- Si(001)/SiO2/HfO2 stack, O atom (bonded to 2 Si at 1.59 to 1.67 Å with an angle of 139°; 3.5 Å from the defect's centre; 0.8 Å into the amorphous SiO2 from the Si/SiO2 interface at the channel's lower face) at a Si dangling bond (backed by three Si) (charge -1; 0.4 Å into the Si from the Si/SiO2 interface at the channel's lower face) in a stack: HSE06 (remark: one small model of the interface) O IAO charge (ground state) -0.91 e